Simulation summary

crystal, space group, system, theory, remark, result
c-indium oxide, -, "C_O-N_O associate, charge state +3, C1 symmetry", RPBE at r²SCAN's lattice, -, d(C–N) at the defect 1.300 angstrom
the gas-phase dissociation NiCl2(AsH3) → NiCl(AsH3) + Cl, -, -, ωB97M-V//ωB97X-D3(BJ), not checked against measurements, BDE at 0 K 2.96 eV
Ruddlesden-Popper Sr2TiO4 with 1 Sr replaced by La and 1 Ti replaced by Al per 4 formula units, -, "lowest-energy config. found, stress = 0, s.g. Pmm2", r²SCAN+rVV10, not checked against measurements, O character of the VBM 0.95; normalised weight w_Ti at the conduction band edge 0.95
bilayer of WSSe (Se-W-S from the bottom) on MoSe2 sliding from AbA BcB to AbA CaC stacking, -, "stacking listed bottom to top, anions in uppercase, layers strained to a common in-plane lattice constant", LDA, not checked against measurements, max. interlayer shear stress (initial stacking AbA CaC) 583 MPa
the reaction cyclo[C(CH3)CH2CH2CH2CH2CH]* → cyclo[C(CH3)CH2CH2CH2CHCH]* + H* on Mo(110), -, -, rev-vdW-DF2, this method missed its lab check, "forward barrier Ea,fwd, referenced to the adsorbed reactant 0.15 eV; TS energy vs. gas-phase reactant -1.37 eV"
amorphous In-Ga-Zn oxide (In:Ga:Zn = 2:1:1), -, "O atom (neighbours Zn at 1.92 Å (which has 4 O), In at 2.03 Å (6 O), In at 2.13 Å (6 O); 3.4 Å from the defect) at an O vacancy (charge 0; the missing O was bonded to 2 In and 2 Zn; nearest metals In at 1.3 Å, In at 1.8 Å, Zn at 2.3 Å, Zn at 2.7 Å and Ga at 3.5 Å)", LAK ΔSCF on r²SCAN geometries, not checked against measurements; a learned potential made the glass; includes a lasting rearrangement of the glass, O 1s core-level binding energy shift relative to the O average in the defect-free film -0.72 eV
4H-silicon carbide, "P63mc, #186", "Al_Si-Va_C associate, 4H polytype, charge -2, spin 1/2, on the hexagonal site of Si and the quasi-cubic site of C, about Cs symmetry, nucleus: C with 4 Si at 1.87 to 1.94 Å, 1.94 Å from the atom with the most spin, mean of 2 alike", HSE, -, ¹³C isotropic hyperfine parameter a_iso 35.4 MHz; ¹³C anisotropic hyperfine parameter b (A∥ = a + 2b) 7.37 MHz; integrated spin magnetization in the atom's Voronoi volume 0.074 electrons; l = 0 projected spin population in the atom's PAW sphere 0.006 electrons; p contribution to the site's PAW-sphere spin magnetisation 0.038 electrons
"the aqueous conversion of [NbF5(H2O)2] (pentagonal bipyramidal, singlet) to [NbF5(H2O)] (octahedral, singlet)", -, balanced by liquid water, ωB97M-V/SMD//B3LYP-D4 with no outer waters, not checked against measurements, standard Gibbs free energy change at 25 °C -6.8 kJ/mol